Calculations on Li2SiF6 [P-31m] with HSE06+BSE yield an Eb (lowest direct exciton) of 2.436 eV, a lowest bright exciton energy of 9.271 eV and a refractive index at 589 nm including excitonic effects of 1.460.
With r2SCAN, we obtain for B6Sb5P [P31m] (+4.5% shear strain between [11-20] and [0001]) an average nearest-neighbour interatomic distance of 2.130 Å, a minimum first-shell coordination distance d_min of P of 1.978 Å and a longest P bond length in the first coordination shell of 2.005 Å.
Calculations on sudovikovite (PtSe2) (ε_[11-20] = +0.5%, uniaxial) with LDA (remark: doubtful: it relaxed to a cell whose proportions differ from the given one's by over 8%) yield an average DOS within approximately ±0.2 eV of the Fermi level of 0.276 states/eV per atom, an avg. Fermi velocity vF of 4.744 10⁵ m/s, an E(ε) − E(0) of 0.220 meV atom⁻¹ and a uniaxial stress (tension positive) of 0.734 GPa.
With r2SCAN, we obtain for MgZn4Se3Te2 [R3m] (remark: without LO-TO splitting) a highest optical phonon frequency at Γ of 313 1/cm.
Calculations on Zr4Ti4SiGe3 [No. 107] with LDA yield an average DOS within approximately ±0.4 eV of the Fermi level of 0.821 states/eV per atom.
Calculations on Rh2PtAl3 [No. 123] with OFR2 yield a calculated band-gap energy of 0.0 eV.
With PBEsol0, we obtain for Al2S3 [No. 109] a calculated minimum direct energy gap of 4.846 eV. As measured, Al2S3 (α, P61) has a band gap of 4.1 eV (300 K).
With r2SCAN, we obtain for CsRbZn2Bi2 [No. 99] a heat of formation of -0.3 eV atom⁻¹.